NiZr₂As₄ [P4̄m2] by hybrid DFT (HSE06) => theoretical band gap 0.00 eV
YAgTe2 [P2/m] by DFT (PBEsol) => shear sound speed (polycrystalline) 1.664 km/s, Debye temperature (elastic) 178.7 K
Au₂RbKCs₂P₂ [Pm], 4 GPa by GW (G0W0 from r2SCAN) => theoretical lowest direct band-gap energy E_dir 1.544 eV
LaRu2Ga2B [P4/mmm] by MS2 => formation energy -0.62 eV/atom
AlMoB₄ [P6/mmm], -0.8% axial strain in the [11̄00] direction by hybrid DFT (HSE06) => mean density of states in a window of roughly ±0.2 eV centred on E_F 0.279 states/eV per atom, strain-induced change in total energy 0.915 meV atom⁻¹, uniaxial stress (tension positive) -4.237 GPa
LuLaCs₂S₄ [P3̄m1] by DFT-LDA => theoretical lowest direct band-gap energy E_dir 2.285 eV
Al₂Y₆C [Fm3̄m] by SCAN+rVV10 => volume per atom 25.1 Å3/atom
ordered Si₀.₅Ge₀.₅ [R3̄m], under biaxial strain of +3% in the (112̄0) plane, other dimensions fixed by WC (remark: doubtful: the gap is so narrow that the bands may be crossed or inverted) => theoretical band gap 0.12 eV; vs experiment: Si0.5Ge0.5 (alloy, amorphous): optical gap 1.45 eV (film, hydrogenated a-Si,Ge:H, about 50 at.% Ge, glow discharge, Tauc plot)
palmierite-type Nb₂Ba₃O₈, under biaxial strain of -3% in the (101̄0) plane, other dimensions fixed by DFT-LDA => theoretical lowest direct band-gap energy E_dir 4.714 eV
NiTe [R3m], on the lattice of PdTe by PBEsol+DMFT => long-time d-shell moment in the paramagnet (maximum over sites) 0.127 μ_B, instantaneous d-shell moment (maximum over sites) 1.012 μ_B, m*/m_band 1.459
ordered Rb₀.₅Li₀.₅Br [Immm], +1.5% axial strain in the [100] direction by DD-r2SCANH => theoretical lowest direct band-gap energy E_dir 7.277 eV
AgTa₂ [P4/nmm] by hybrid DFT (HSE06) (remark: without LO-TO splitting) => highest phonon wavenumber at q = 0 (without LO–TO splitting) 188 cm⁻¹
Al₂B₆N₅P₃ [P3m1] by DFT (r2SCAN) => formation energy -0.58 eV/atom
Ba₂SiS₄ [P2₁/m] by DFT (r2SCAN) => theoretical density 3.740 g/cm³, avg. NN distance r_NN 2.417 angstrom, a 6.679 angstrom, lattice constant b 6.777 angstrom, cell length c 8.933 angstrom, conventional unit cell angle β 108.8 °; vs experiment: Ba2SiS4 (orthorhombic, Pnma): density 3.936 g/cm³ (single crystal, X-ray density)
Sn₅Mg [P6̄2m], +2.25% axial strain in the [0001] direction by DFT (PBEsol) => theoretical band gap 0.00 eV
RuPtGaGe [F-43m] by DFT (PBEsol) => volume per atom 14.2 Å3/atom
Mg3Mn2HgSe6 [P3m1] by mTASK (remark: not the ground state) => largest on-site spin moment 4.628 μ_B
IrRh2Te3S6 [C2/m] by DFT (PBEsol) (remark: doubtful) => cell length c 7.778 angstrom
ZrSiC₂ [P3m1], +1.2% biaxial strain parallel to (0001) by WC => theoretical lowest direct band-gap energy E_dir 0.898 eV
TaNiAs [P63/mmc] by hybrid DFT (HSE06) => lowest optical phonon frequency at Γ (imaginary shown as negative) 87.43 cm⁻¹
Ga5As4Sb [Imm2] by r2SCAN+D3(BJ)-ATM => volume per atom 23.6 Å3/atom
InBN2 [P-4m2], +0.75% biaxial strain in the (110) plane by PET-MAD-S 1.6 (machine-learned potential) => strain-induced change in total energy 1.226 meV atom⁻¹, mean biaxial stress (tension positive) 2.641 GPa
PbHgCu₂S₄ [I4̄2m] by r2SCAN+rVV10 => volume per atom 21.9 Å3/atom
HfCo₂Si₂ [I4/mmm], -1% biaxial strain parallel to (110) by WC => mean density of states in a window of roughly ±0.2 eV centred on E_F 0.506 states/eV per atom